Simulation summary

TaCoNi2 in I-4m2, (100) surface, 3.6 Å film / EAM (force field) / surface energy γ 2.22 J m⁻²
chromium gallium carbide in #166, (11-20) surface plane, 7.1 Å film / r²SCAN (remark: doubtful: it includes the strain energy of another functional's geometry) / surface energy γ 1.86 J m⁻²
V2Mo3Cr4 in #164, (10-10) surface plane, 14.5 Å film / r²SCAN / surface energy γ 3.37 J m⁻²
Ga4AlN3P2 in C2, (100) surface, 11.5 Å film / r²SCAN (remark: doubtful: it includes the strain energy of another functional's geometry) / surface energy γ 2.12 J m⁻²
CsF2 in #139, (001) surface plane, 7.1 Å film / r²SCAN / surface energy γ 0.25 J m⁻²
ordered W0.5Mo0.5GeSi in #123, (110) surface plane, 9.2 Å film / GGA-PBEsol / surface energy γ 2.20 J m⁻²
InSn in #59, (001) surface plane, 13.4 Å film / HISS (remark: doubtful: it includes the strain energy of another functional's geometry) / surface energy γ 0.27 J m⁻²
FeCo5Pd2 in #156, (11-20) surface plane, 3.8 Å film / MACE-MPA-0 (machine-learned potential) / surface energy γ 2.08 J m⁻²
MgSc2Pt2 in #127, (100) surface plane, 11.2 Å film / LDA / surface energy γ 1.92 J m⁻²
CeHg3 in P63/mmc, (0001) surface, 7.4 Å film / GGA-PBEsol / surface energy γ 0.83 J m⁻²
Sc2Hf2Co3 in #166, (0001) surface plane, 14.0 Å film / r²SCAN / surface energy γ 1.62 J m⁻²
Pb5SSe2Te2 in I4mm, (100) surface, 9.3 Å film / GAM (remark: doubtful: it includes the strain energy of another functional's geometry) / surface energy γ 0.14 J m⁻²
ScTe2 in #71, (001) surface plane, 13.5 Å film / r²SCAN / surface energy γ 1.29 J m⁻²
Co2WSi2 in #139, (100) surface plane, 7.0 Å film / GGA-PBEsol / surface energy γ 2.58 J m⁻²
Cu2GeSSe2 in #44, (010) surface plane, 11.5 Å film / mBEEF (remark: doubtful: it includes the strain energy of another functional's geometry) / surface energy γ 0.18 J m⁻²
Hf2TaC2N in #156, (11-20) surface plane, 6.4 Å film / r²SCAN / surface energy γ 3.36 J m⁻²
FeRh3Al2 in #123, (101) surface plane, 11.2 Å film / r²SCAN / surface energy γ 2.52 J m⁻²
Co4AgAl5 in #123, (110) surface plane, 6.0 Å film / LDA (remark: doubtful: it includes the strain energy of another functional's geometry) / surface energy γ 2.27 J m⁻²
ScCu3Ga2 in #194, (10-10) surface plane, 7.2 Å film / GGA-PBEsol / surface energy γ 1.61 J m⁻²
Hf2PdCu2 in #127, (100) surface plane, 13.6 Å film / vdW-DF3-opt2 (remark: doubtful: it includes the strain energy of another functional's geometry) / surface energy γ 2.08 J m⁻²
In3Se2 in #43, (100) surface plane, 12.1 Å film / r²SCAN (remark: doubtful: it includes the strain energy of another functional's geometry) / surface energy γ 0.16 J m⁻²
BaAgCuSb2 in #129, (100) surface plane, 7.1 Å film / TM (remark: doubtful: it includes the strain energy of another functional's geometry) / surface energy γ 0.78 J m⁻²
Pt8Ni in #139, (100) surface plane, 12.3 Å film / r²SCAN (remark: doubtful) / surface energy γ 2.17 J m⁻²
CaAg2GaS4 in I-42m, (100) surface, 10.2 Å film / LDA (remark: doubtful: it includes the strain energy of another functional's geometry) / surface energy γ 0.57 J m⁻²